gaseous Co(CO)4 (at 10 Pa with 100 Pa N₂ as the bath gas) was studied in unimolecular rate theory on CCSD(T)//PBE0-D3(BJ) (remark: the same calculation in ωB97M-V missed its lab check on main-group rates), where its log10 of an upper bound on the total one-step unimolecular decomposition rate in s⁻¹ (100 °C) equals 6.0, its log10 of an upper bound on the total one-step unimolecular decomposition rate in s⁻¹ (200 °C) equals 4.8, its log10 of an upper bound on the total one-step unimolecular decomposition rate in s⁻¹ (300 °C) equals 3.4 and its log10 of an upper bound on the total one-step unimolecular decomposition rate in s⁻¹ (400 °C) equals 4.5. gaseous SiF2I2 (at 10 Pa with 100 Pa N₂ as the bath gas) was studied in unimolecular rate theory on ωB97M-V//PBE0-D3(BJ) (remark: this method missed its lab check on main-group rates), where its log10 of an upper bound on the total one-step unimolecular decomposition rate in s⁻¹ (100 °C) equals -26.0, its log10 of an upper bound on the total one-step unimolecular decomposition rate in s⁻¹ (200 °C) equals -17.5, its log10 of an upper bound on the total one-step unimolecular decomposition rate in s⁻¹ (300 °C) equals -12.1, its log10 of an upper bound on the total one-step unimolecular decomposition rate in s⁻¹ (400 °C) equals -8.4 and its temperature at which an upper bound on the total one-step unimolecular decomposition rate reaches 0.01 s⁻¹ equals 710 °C. Within unimolecular rate theory on r2SCAN-D4//PBE0-D3(BJ), gaseous AlH3(N(CH3)3) (10 Pa in 100 Pa of N2) (remark: the same calculation in ωB97M-V missed its lab check on main-group rates) is found to have a log10 of an upper bound on the total one-step unimolecular decomposition rate in s⁻¹ (100 °C) of -1.7, a log10 of an upper bound on the total one-step unimolecular decomposition rate in s⁻¹ (200 °C) of 2.0, a log10 of an upper bound on the total one-step unimolecular decomposition rate in s⁻¹ (300 °C) of 4.1, a log10 of an upper bound on the total one-step unimolecular decomposition rate in s⁻¹ (400 °C) of 5.2 and a temperature at which an upper bound on the total one-step unimolecular decomposition rate reaches 0.01 s⁻¹ of 95 °C. gaseous Ni(CH2CHCH2)Cp (10 Pa in 100 Pa of N2) was studied in unimolecular rate theory on CCSD(T)//PBE0-D3(BJ) (remark: the same calculation in ωB97M-V missed its lab check on main-group rates; the fastest channel needs a change of spin, so may be far slower; a large T1 diagnostic), where its log10 of an upper bound on the total one-step unimolecular decomposition rate in s⁻¹ (100 °C) equals -26.5, its log10 of an upper bound on the total one-step unimolecular decomposition rate in s⁻¹ (200 °C) equals -16.8, its log10 of an upper bound on the total one-step unimolecular decomposition rate in s⁻¹ (300 °C) equals -10.4, its log10 of an upper bound on the total one-step unimolecular decomposition rate in s⁻¹ (400 °C) equals -5.9 and its temperature at which an upper bound on the total one-step unimolecular decomposition rate reaches 0.01 s⁻¹ equals 525 °C. gaseous CH3N(CH3)CH2CH2NCH2 (at 10 Pa with 100 Pa N₂ as the bath gas) was studied in unimolecular rate theory on ωB97M(2)//PBE0-D3(BJ) (remark: the same calculation in ωB97M-V missed its lab check on main-group rates; faster routes may be missing), where its log10 of an upper bound on the total one-step unimolecular decomposition rate in s⁻¹ (100 °C) equals -19.5, its log10 of an upper bound on the total one-step unimolecular decomposition rate in s⁻¹ (200 °C) equals -12.2, its log10 of an upper bound on the total one-step unimolecular decomposition rate in s⁻¹ (300 °C) equals -6.7, its log10 of an upper bound on the total one-step unimolecular decomposition rate in s⁻¹ (400 °C) equals -2.7 and its temperature at which an upper bound on the total one-step unimolecular decomposition rate reaches 0.01 s⁻¹ equals 420 °C. Within unimolecular rate theory on r2SCAN-D4//PBE0-D3(BJ), gaseous CH3CHCHCCH (at 10 Pa with 100 Pa N₂ as the bath gas) (remark: the same calculation in ωB97M-V missed its lab check on main-group rates; faster routes may be missing) is found to have a log10 of an upper bound on the total one-step unimolecular decomposition rate in s⁻¹ (100 °C) of -28.1, a log10 of an upper bound on the total one-step unimolecular decomposition rate in s⁻¹ (200 °C) of -18.7, a log10 of an upper bound on the total one-step unimolecular decomposition rate in s⁻¹ (300 °C) of -12.5, a log10 of an upper bound on the total one-step unimolecular decomposition rate in s⁻¹ (400 °C) of -8.1 and a temperature at which an upper bound on the total one-step unimolecular decomposition rate reaches 0.01 s⁻¹ of 615 °C. Within unimolecular rate theory on ωB97M-V//PBE0-D3(BJ), gaseous CF4 (at 10 Pa with 100 Pa N₂ as the bath gas) (remark: this method missed its lab check on main-group rates) is found to have a log10 of an upper bound on the total one-step unimolecular decomposition rate in s⁻¹ (100 °C) of -59.5, a log10 of an upper bound on the total one-step unimolecular decomposition rate in s⁻¹ (200 °C) of -43.7, a log10 of an upper bound on the total one-step unimolecular decomposition rate in s⁻¹ (300 °C) of -33.5 and a log10 of an upper bound on the total one-step unimolecular decomposition rate in s⁻¹ (400 °C) of -26.4. gaseous Cu(hfac)(vtms) (10 Pa in 100 Pa of N2, hfac: hexafluoroacetylacetonate, vtms: vinyltrimethylsilane, SiC5H12) was studied in unimolecular rate theory on CCSD(T)//PBE0-D3(BJ) (remark: the same calculation in ωB97M-V missed its lab check on main-group rates), where its log10 of an upper bound on the total one-step unimolecular decomposition rate in s⁻¹ (100 °C) equals -6.9, its log10 of an upper bound on the total one-step unimolecular decomposition rate in s⁻¹ (200 °C) equals -1.3, its log10 of an upper bound on the total one-step unimolecular decomposition rate in s⁻¹ (300 °C) equals 2.4, its log10 of an upper bound on the total one-step unimolecular decomposition rate in s⁻¹ (400 °C) equals 5.0 and its temperature at which an upper bound on the total one-step unimolecular decomposition rate reaches 0.01 s⁻¹ equals 185 °C. Within unimolecular rate theory on ωB97M(2)//PBE0-D3(BJ), gaseous CH3C(CH3)O (at 10 Pa with 100 Pa N₂ as the bath gas) (remark: the same calculation in ωB97M-V missed its lab check on main-group rates; faster routes may be missing) is found to have a log10 of an upper bound on the total one-step unimolecular decomposition rate in s⁻¹ (100 °C) of -30.9, a log10 of an upper bound on the total one-step unimolecular decomposition rate in s⁻¹ (200 °C) of -20.3, a log10 of an upper bound on the total one-step unimolecular decomposition rate in s⁻¹ (300 °C) of -13.5, a log10 of an upper bound on the total one-step unimolecular decomposition rate in s⁻¹ (400 °C) of -8.8 and a temperature at which an upper bound on the total one-step unimolecular decomposition rate reaches 0.01 s⁻¹ of 645 °C. Within unimolecular rate theory on r2SCAN-D4//PBE0-D3(BJ), gaseous MoCp(CO)2(NO) (at 10 Pa with 100 Pa N₂ as the bath gas) (remark: the same calculation in ωB97M-V missed its lab check on main-group rates; a ground state's spin is unsure) is found to have a log10 of an upper bound on the total one-step unimolecular decomposition rate in s⁻¹ (100 °C) of -15.2, a log10 of an upper bound on the total one-step unimolecular decomposition rate in s⁻¹ (200 °C) of -8.1, a log10 of an upper bound on the total one-step unimolecular decomposition rate in s⁻¹ (300 °C) of -3.5, a log10 of an upper bound on the total one-step unimolecular decomposition rate in s⁻¹ (400 °C) of -0.3 and a temperature at which an upper bound on the total one-step unimolecular decomposition rate reaches 0.01 s⁻¹ of 345 °C. gaseous WF3 (at 10 Pa with 100 Pa N₂ as the bath gas) was studied in unimolecular rate theory on ωB97M(2)//PBE0-D3(BJ) (remark: the same calculation in ωB97M-V missed its lab check on main-group rates; spin-orbit coupling is treated only roughly; a ground state's spin is unsure), where its log10 of an upper bound on the total one-step unimolecular decomposition rate in s⁻¹ (100 °C) equals -57.5, its log10 of an upper bound on the total one-step unimolecular decomposition rate in s⁻¹ (200 °C) equals -42.6, its log10 of an upper bound on the total one-step unimolecular decomposition rate in s⁻¹ (300 °C) equals -33.0 and its log10 of an upper bound on the total one-step unimolecular decomposition rate in s⁻¹ (400 °C) equals -26.2. Within unimolecular rate theory on r2SCAN-D4//PBE0-D3(BJ), gaseous RuH2(PF3)4 (at 10 Pa with 100 Pa N₂ as the bath gas) (remark: the same calculation in ωB97M-V missed its lab check on main-group rates) is found to have a log10 of an upper bound on the total one-step unimolecular decomposition rate in s⁻¹ (100 °C) of -4.9, a log10 of an upper bound on the total one-step unimolecular decomposition rate in s⁻¹ (200 °C) of -0.4, a log10 of an upper bound on the total one-step unimolecular decomposition rate in s⁻¹ (300 °C) of 2.6, a log10 of an upper bound on the total one-step unimolecular decomposition rate in s⁻¹ (400 °C) of 4.7 and a temperature at which an upper bound on the total one-step unimolecular decomposition rate reaches 0.01 s⁻¹ of 160 °C.